Q: What does Boltzmann equation in r2SCAN, with Li's mass set to 39 give for monoclinic LiYSiO4 (P21/c) (temperature: 300, mass of: Li, mass: 39.0)?
A: The Tr(κph)/3 at T = 300 K from the phonon Boltzmann equation at the r2SCAN level, with one atomic species assigned a different mass is 4.74 W m⁻¹ K⁻¹, the r2SCAN Boltzmann-transport lattice thermal conductivity κl along the best-conducting direction at 300 K after mass substitution on one element is 5.25 W m⁻¹ K⁻¹, the minimum over directions of the lattice thermal conductivity κl at 300 K from r2SCAN Boltzmann transport with mass substitution on one element is 3.92 W m⁻¹ K⁻¹, the r2SCAN-BTE phonon thermal conductivity anisotropy factor (highest/lowest direction) at 300 K after changing the atomic mass of one element is 1.34, the direction-averaged κL at 300 K without isotope scattering (r2SCAN phonon BTE, modified atomic mass for one element) is 4.79 W m⁻¹ K⁻¹ and the average phonon linewidth-to-frequency ratio at 300 K from the r2SCAN Boltzmann transport equation with the mass of one element modified is 2.35 %.

Task: estimate the Boltzmann equation in r2SCAN, with La's mass set to 45 result for rhombohedral La6IrO12 (R-3) (temperature: 300, mass of: La, mass: 45.0) (remark: without scattering by spins).
Answer: Tr(κph)/3 at T = 300 K from the phonon Boltzmann equation at the r2SCAN level, with one atomic species assigned a different mass 4.29 W m⁻¹ K⁻¹, r2SCAN Boltzmann-transport lattice thermal conductivity κl along the best-conducting direction at 300 K after mass substitution on one element 4.84 W m⁻¹ K⁻¹, minimum over directions of the lattice thermal conductivity κl at 300 K from r2SCAN Boltzmann transport with mass substitution on one element 4.02 W m⁻¹ K⁻¹, r2SCAN-BTE phonon thermal conductivity anisotropy factor (highest/lowest direction) at 300 K after changing the atomic mass of one element 1.21, direction-averaged κL at 300 K without isotope scattering (r2SCAN phonon BTE, modified atomic mass for one element) 4.30 W m⁻¹ K⁻¹ and κL along a at 300 K (BTE, r2SCAN, one element's mass modified) 4.02 W m⁻¹ K⁻¹

Task: estimate the Boltzmann equation in r2SCAN+rVV10, with As's mass set to 31 result for MgSnAsP (I212121) (temperature: 300, mass of: As, mass: 31.0).
Answer: Tr(κph)/3 at T = 300 K from the phonon Boltzmann equation at the r2SCAN level, with one atomic species assigned a different mass 15.76 W m⁻¹ K⁻¹, r2SCAN Boltzmann-transport lattice thermal conductivity κl along the best-conducting direction at 300 K after mass substitution on one element 16.94 W m⁻¹ K⁻¹, minimum over directions of the lattice thermal conductivity κl at 300 K from r2SCAN Boltzmann transport with mass substitution on one element 14.78 W m⁻¹ K⁻¹, r2SCAN-BTE phonon thermal conductivity anisotropy factor (highest/lowest direction) at 300 K after changing the atomic mass of one element 1.15, direction-averaged κL at 300 K without isotope scattering (r2SCAN phonon BTE, modified atomic mass for one element) 16.52 W m⁻¹ K⁻¹ and average phonon linewidth-to-frequency ratio at 300 K from the r2SCAN Boltzmann transport equation with the mass of one element modified 0.85 %

Q: What does Boltzmann equation in r2SCAN, with Ca's mass set to 130 give for Ca2GeO4 (Pnma) (temperature: 300, mass of: Ca, mass: 130.0)?
A: The Tr(κph)/3 at T = 300 K from the phonon Boltzmann equation at the r2SCAN level, with one atomic species assigned a different mass is 5.39 W m⁻¹ K⁻¹, the r2SCAN Boltzmann-transport lattice thermal conductivity κl along the best-conducting direction at 300 K after mass substitution on one element is 6.34 W m⁻¹ K⁻¹, the minimum over directions of the lattice thermal conductivity κl at 300 K from r2SCAN Boltzmann transport with mass substitution on one element is 3.85 W m⁻¹ K⁻¹, the r2SCAN-BTE phonon thermal conductivity anisotropy factor (highest/lowest direction) at 300 K after changing the atomic mass of one element is 1.65, the direction-averaged κL at 300 K without isotope scattering (r2SCAN phonon BTE, modified atomic mass for one element) is 5.50 W m⁻¹ K⁻¹ and the average phonon linewidth-to-frequency ratio at 300 K from the r2SCAN Boltzmann transport equation with the mass of one element modified is 2.10 %.

Q: What does Boltzmann equation in r2SCAN, with Ca's mass set to 137 give for CaNb2O4 (Pbcm) (temperature: 300, mass of: Ca, mass: 137.0)?
A: The Tr(κph)/3 at T = 300 K from the phonon Boltzmann equation at the r2SCAN level, with one atomic species assigned a different mass is 22.31 W m⁻¹ K⁻¹, the r2SCAN Boltzmann-transport lattice thermal conductivity κl along the best-conducting direction at 300 K after mass substitution on one element is 30.16 W m⁻¹ K⁻¹, the minimum over directions of the lattice thermal conductivity κl at 300 K from r2SCAN Boltzmann transport with mass substitution on one element is 7.99 W m⁻¹ K⁻¹, the r2SCAN-BTE phonon thermal conductivity anisotropy factor (highest/lowest direction) at 300 K after changing the atomic mass of one element is 3.78, the direction-averaged κL at 300 K without isotope scattering (r2SCAN phonon BTE, modified atomic mass for one element) is 22.92 W m⁻¹ K⁻¹ and the average phonon linewidth-to-frequency ratio at 300 K from the r2SCAN Boltzmann transport equation with the mass of one element modified is 0.53 %.

Task: estimate the Boltzmann equation in r2SCAN, with Cr's mass set to 200 result for monoclinic CrP2O7 (P21) (temperature: 300, mass of: Cr, mass: 200.0) (remark: without scattering by spins).
Answer: Tr(κph)/3 at T = 300 K from the phonon Boltzmann equation at the r2SCAN level, with one atomic species assigned a different mass 3.77 W m⁻¹ K⁻¹, r2SCAN Boltzmann-transport lattice thermal conductivity κl along the best-conducting direction at 300 K after mass substitution on one element 5.44 W m⁻¹ K⁻¹, minimum over directions of the lattice thermal conductivity κl at 300 K from r2SCAN Boltzmann transport with mass substitution on one element 2.86 W m⁻¹ K⁻¹, r2SCAN-BTE phonon thermal conductivity anisotropy factor (highest/lowest direction) at 300 K after changing the atomic mass of one element 1.90, direction-averaged κL at 300 K without isotope scattering (r2SCAN phonon BTE, modified atomic mass for one element) 3.78 W m⁻¹ K⁻¹ and κL along a at 300 K (BTE, r2SCAN, one element's mass modified) 5.13 W m⁻¹ K⁻¹

Task: estimate the Boltzmann equation in r2SCAN, with Ge's mass set to 28.1 result for tetragonal GeSi3 (P-4m2) (temperature: 300, mass of: Ge, mass: 28.1).
Answer: Tr(κph)/3 at T = 300 K from the phonon Boltzmann equation at the r2SCAN level, with one atomic species assigned a different mass 140.53 W m⁻¹ K⁻¹, r2SCAN Boltzmann-transport lattice thermal conductivity κl along the best-conducting direction at 300 K after mass substitution on one element 142.81 W m⁻¹ K⁻¹, minimum over directions of the lattice thermal conductivity κl at 300 K from r2SCAN Boltzmann transport with mass substitution on one element 135.97 W m⁻¹ K⁻¹, r2SCAN-BTE phonon thermal conductivity anisotropy factor (highest/lowest direction) at 300 K after changing the atomic mass of one element 1.05, direction-averaged κL at 300 K without isotope scattering (r2SCAN phonon BTE, modified atomic mass for one element) 152.94 W m⁻¹ K⁻¹ and average phonon linewidth-to-frequency ratio at 300 K from the r2SCAN Boltzmann transport equation with the mass of one element modified 0.30 %

Task: estimate the Boltzmann equation in r2SCAN, with La's mass set to 35 result for half-Heusler LaPdBi (temperature: 300, mass of: La, mass: 35.0).
Answer: Tr(κph)/3 at T = 300 K from the phonon Boltzmann equation at the r2SCAN level, with one atomic species assigned a different mass 4.48 W m⁻¹ K⁻¹, r2SCAN Boltzmann-transport lattice thermal conductivity κl along the best-conducting direction at 300 K after mass substitution on one element 4.48 W m⁻¹ K⁻¹, minimum over directions of the lattice thermal conductivity κl at 300 K from r2SCAN Boltzmann transport with mass substitution on one element 4.48 W m⁻¹ K⁻¹, r2SCAN-BTE phonon thermal conductivity anisotropy factor (highest/lowest direction) at 300 K after changing the atomic mass of one element 1.00, direction-averaged κL at 300 K without isotope scattering (r2SCAN phonon BTE, modified atomic mass for one element) 4.57 W m⁻¹ K⁻¹ and average phonon linewidth-to-frequency ratio at 300 K from the r2SCAN Boltzmann transport equation with the mass of one element modified 0.90 %

Q: What does Boltzmann equation in r2SCAN, with Se's mass set to 32.1 give for rhombohedral Al2(SeO4)3 (R-3) (temperature: 300, mass of: Se, mass: 32.1)?
A: The Tr(κph)/3 at T = 300 K from the phonon Boltzmann equation at the r2SCAN level, with one atomic species assigned a different mass is 2.43 W m⁻¹ K⁻¹, the r2SCAN Boltzmann-transport lattice thermal conductivity κl along the best-conducting direction at 300 K after mass substitution on one element is 2.55 W m⁻¹ K⁻¹, the minimum over directions of the lattice thermal conductivity κl at 300 K from r2SCAN Boltzmann transport with mass substitution on one element is 2.17 W m⁻¹ K⁻¹, the r2SCAN-BTE phonon thermal conductivity anisotropy factor (highest/lowest direction) at 300 K after changing the atomic mass of one element is 1.17, the direction-averaged κL at 300 K without isotope scattering (r2SCAN phonon BTE, modified atomic mass for one element) is 2.43 W m⁻¹ K⁻¹ and the average phonon linewidth-to-frequency ratio at 300 K from the r2SCAN Boltzmann transport equation with the mass of one element modified is 2.70 %.

Q: What does Boltzmann equation in r2SCAN, with Sn's mass set to 47.9 give for trigonal LuSnSbO6 (P312) (temperature: 300, mass of: Sn, mass: 47.9)?
A: The Tr(κph)/3 at T = 300 K from the phonon Boltzmann equation at the r2SCAN level, with one atomic species assigned a different mass is 13.15 W m⁻¹ K⁻¹, the r2SCAN Boltzmann-transport lattice thermal conductivity κl along the best-conducting direction at 300 K after mass substitution on one element is 13.97 W m⁻¹ K⁻¹, the minimum over directions of the lattice thermal conductivity κl at 300 K from r2SCAN Boltzmann transport with mass substitution on one element is 11.53 W m⁻¹ K⁻¹, the r2SCAN-BTE phonon thermal conductivity anisotropy factor (highest/lowest direction) at 300 K after changing the atomic mass of one element is 1.21, the direction-averaged κL at 300 K without isotope scattering (r2SCAN phonon BTE, modified atomic mass for one element) is 13.22 W m⁻¹ K⁻¹ and the average phonon linewidth-to-frequency ratio at 300 K from the r2SCAN Boltzmann transport equation with the mass of one element modified is 0.90 %.

Q: What does Boltzmann equation in r2SCAN, with In's mass set to 40 give for triclinic In2O(PO4) (P-1) (temperature: 300, mass of: In, mass: 40.0)?
A: The Tr(κph)/3 at T = 300 K from the phonon Boltzmann equation at the r2SCAN level, with one atomic species assigned a different mass is 5.39 W m⁻¹ K⁻¹, the r2SCAN Boltzmann-transport lattice thermal conductivity κl along the best-conducting direction at 300 K after mass substitution on one element is 7.17 W m⁻¹ K⁻¹, the minimum over directions of the lattice thermal conductivity κl at 300 K from r2SCAN Boltzmann transport with mass substitution on one element is 4.14 W m⁻¹ K⁻¹, the r2SCAN-BTE phonon thermal conductivity anisotropy factor (highest/lowest direction) at 300 K after changing the atomic mass of one element is 1.73, the direction-averaged κL at 300 K without isotope scattering (r2SCAN phonon BTE, modified atomic mass for one element) is 5.39 W m⁻¹ K⁻¹ and the average phonon linewidth-to-frequency ratio at 300 K from the r2SCAN Boltzmann transport equation with the mass of one element modified is 1.92 %.

Q: What does Boltzmann equation in r2SCAN, with Ca's mass set to 137.3 give for trigonal CaSiTeO6 (P312) (temperature: 300, grain: 20, mass of: Ca, mass: 137.3)?
A: The Tr(κph)/3 at T = 300 K from the phonon Boltzmann equation at the r2SCAN level, with one atomic species assigned a different mass is 10.37 W m⁻¹ K⁻¹, the r2SCAN Boltzmann-transport lattice thermal conductivity κl along the best-conducting direction at 300 K after mass substitution on one element is 12.45 W m⁻¹ K⁻¹, the minimum over directions of the lattice thermal conductivity κl at 300 K from r2SCAN Boltzmann transport with mass substitution on one element is 6.21 W m⁻¹ K⁻¹, the r2SCAN-BTE phonon thermal conductivity anisotropy factor (highest/lowest direction) at 300 K after changing the atomic mass of one element is 2.01, the direction-averaged κL at 300 K without isotope scattering (r2SCAN phonon BTE, modified atomic mass for one element) is 10.73 W m⁻¹ K⁻¹ and the average phonon linewidth-to-frequency ratio at 300 K from the r2SCAN Boltzmann transport equation with the mass of one element modified is 0.81 %.

Task: estimate the Boltzmann equation in r2SCAN, with Nd's mass set to 40.1 result for monoclinic Ca2NdTaO6 (Pc) (temperature: 300, mass of: Nd, mass: 40.1).
Answer: Tr(κph)/3 at T = 300 K from the phonon Boltzmann equation at the r2SCAN level, with one atomic species assigned a different mass 2.17 W m⁻¹ K⁻¹, r2SCAN Boltzmann-transport lattice thermal conductivity κl along the best-conducting direction at 300 K after mass substitution on one element 2.31 W m⁻¹ K⁻¹, minimum over directions of the lattice thermal conductivity κl at 300 K from r2SCAN Boltzmann transport with mass substitution on one element 2.05 W m⁻¹ K⁻¹, r2SCAN-BTE phonon thermal conductivity anisotropy factor (highest/lowest direction) at 300 K after changing the atomic mass of one element 1.13, direction-averaged κL at 300 K without isotope scattering (r2SCAN phonon BTE, modified atomic mass for one element) 2.17 W m⁻¹ K⁻¹ and average phonon linewidth-to-frequency ratio at 300 K from the r2SCAN Boltzmann transport equation with the mass of one element modified 4.64 %

Task: estimate the Boltzmann equation in r2SCAN, with Pt's mass set to 24.3 result for orthorhombic MgZnPtO4 (Imma) (temperature: 300, grain: 20, mass of: Pt, mass: 24.3).
Answer: Tr(κph)/3 at T = 300 K from the phonon Boltzmann equation at the r2SCAN level, with one atomic species assigned a different mass 23.30 W m⁻¹ K⁻¹, r2SCAN Boltzmann-transport lattice thermal conductivity κl along the best-conducting direction at 300 K after mass substitution on one element 27.80 W m⁻¹ K⁻¹, minimum over directions of the lattice thermal conductivity κl at 300 K from r2SCAN Boltzmann transport with mass substitution on one element 20.14 W m⁻¹ K⁻¹, r2SCAN-BTE phonon thermal conductivity anisotropy factor (highest/lowest direction) at 300 K after changing the atomic mass of one element 1.38, direction-averaged κL at 300 K without isotope scattering (r2SCAN phonon BTE, modified atomic mass for one element) 23.90 W m⁻¹ K⁻¹ and average phonon linewidth-to-frequency ratio at 300 K from the r2SCAN Boltzmann transport equation with the mass of one element modified 0.94 %

Task: estimate the Boltzmann equation in r2SCAN+rVV10, with Be's mass set to 1 result for cubic Be4Te3Se (P-43m) (temperature: 300, mass of: Be, mass: 1.0).
Answer: Tr(κph)/3 at T = 300 K from the phonon Boltzmann equation at the r2SCAN level, with one atomic species assigned a different mass 67.75 W m⁻¹ K⁻¹, r2SCAN Boltzmann-transport lattice thermal conductivity κl along the best-conducting direction at 300 K after mass substitution on one element 67.75 W m⁻¹ K⁻¹, minimum over directions of the lattice thermal conductivity κl at 300 K from r2SCAN Boltzmann transport with mass substitution on one element 67.75 W m⁻¹ K⁻¹, r2SCAN-BTE phonon thermal conductivity anisotropy factor (highest/lowest direction) at 300 K after changing the atomic mass of one element 1.00, direction-averaged κL at 300 K without isotope scattering (r2SCAN phonon BTE, modified atomic mass for one element) 132.66 W m⁻¹ K⁻¹ and average phonon linewidth-to-frequency ratio at 300 K from the r2SCAN Boltzmann transport equation with the mass of one element modified 0.20 %

Task: estimate the Boltzmann equation in r2SCAN, with Mg's mass set to 112.4 result for tetragonal MgGa2Te4 (I-4) (temperature: 300, grain: 20, mass of: Mg, mass: 112.4).
Answer: Tr(κph)/3 at T = 300 K from the phonon Boltzmann equation at the r2SCAN level, with one atomic species assigned a different mass 3.57 W m⁻¹ K⁻¹, r2SCAN Boltzmann-transport lattice thermal conductivity κl along the best-conducting direction at 300 K after mass substitution on one element 4.16 W m⁻¹ K⁻¹, minimum over directions of the lattice thermal conductivity κl at 300 K from r2SCAN Boltzmann transport with mass substitution on one element 3.28 W m⁻¹ K⁻¹, r2SCAN-BTE phonon thermal conductivity anisotropy factor (highest/lowest direction) at 300 K after changing the atomic mass of one element 1.27, direction-averaged κL at 300 K without isotope scattering (r2SCAN phonon BTE, modified atomic mass for one element) 3.64 W m⁻¹ K⁻¹ and average phonon linewidth-to-frequency ratio at 300 K from the r2SCAN Boltzmann transport equation with the mass of one element modified 0.94 %